Calculated properties

According to DD-PBE0 on HSE06 geometries, the complex formed by a Zr dopant on a Hf site and an O vacancy defect in monoclinic HfO2 (charge -1, spin 1/2, on the O site with 4 Hf at a mean 2.20 Å, about C1 symmetry, nucleus: Zr with 6 O at 2.12 to 2.28 Å, part of the defect and with the most spin) has a ∫(ρ↑ − ρ↓) dV over the atom's Voronoi cell of 0.408 electrons.
According to r2SCAN on HSE06 geometries, Ga on Si's site next to Zr on Si's site in α-quartz SiO2 (P3221) (charge 0, spin 1/2, about C1 symmetry, nucleus: Si with 4 O at 1.60 to 1.62 Å, 4.18 Å from the atom with the most spin) (remark: HSE06, which gave the structure, may spread the hole too far) has a ∫(ρ↑ − ρ↓) dV over the atom's Voronoi cell of 0.000 electrons.
According to PBEsol on HSE06 geometries, Se on N's site in beta-Si3N4 (P63/m) (charge +2, spin 1/2, on the N site with 3 Si at a mean 1.73 Å, about C3h symmetry, nucleus: Si with 3 N at 1.68 to 1.69 Å and 1 Se at 2.25 Å, 2.25 Å from the atom with the most spin, mean of 3 alike) has a ∫(ρ↑ − ρ↓) dV over the atom's Voronoi cell of 0.004 electrons.
According to hybrid DFT (HSE06), the complex formed by a C dopant on a N site and a Zr dopant on an Al site in wurtzite AlN (charge -1, spin 1/2, about Cs symmetry, nucleus: Zr with 4 N at 2.09 to 2.78 Å and 1 C at 2.14 Å, part of the defect and with the most spin) has a ∫(ρ↑ − ρ↓) dV over the atom's Voronoi cell of 0.489 electrons, a l = 0 projected spin population in the atom's PAW sphere of 0.034 electrons, a p contribution to the site's PAW-sphere spin magnetisation of -0.002 electrons, a d-orbital spin population in the atom's PAW sphere of 0.333 electrons and a f-projected spin magnetization within the atom's PAW sphere of 0.001 electrons.